[TPSS] ordered Hf0.25Zr0.75O2 in #1 (remark: doubtful: it includes the strain energy of another functional's geometry): energy of mixing from HfO2 and ZrO2 in the P21/c structure = 0.626 meV/atom
[RPBE] CuPt, (11-20) slab, ~10 Å thick ({110} of the parent cubic lattice), outermost Cu replaced by Ni: magnetic moment = 0.17 μB/atom
[GGA-PBE] CdMg2 in #63, (001) slab, 10.1 Å thin film: surface energy = 0.54 J/m2
[PET-OMat-S (machine-learned potential)] InAl4P3As2 in R3m (remark: without LO-TO splitting): highest zone-center phonon = 450 cm-1
[r²SCAN] GaAlN2 in P3m1, neutral Ga vacancy, 36-atom cell (remark: doubtful): net spin moment of the cell = 3 μB
[GGA-PBE] Al2CTe in R3m, (11-20) surface, 10.8 Å film: surface energy = 0.32 J/m2
[GGA-PBEsol] AsGeSe, neutral missing germanium atom (site 1 of 2) in a sheet, 24-site supercell: ionization potential = 4.92 eV
[RPBE] CoGeNiSi in #11, (010) slab, 9.7 Å thin film: work function = 4.30 eV